{"formula": "NaLaZr2O6", "sg": "Imm2", "case": "-1% uniaxial strain along [010]", "xc": "HSE06@PBE", "calculated band gap [eV]": 5.67}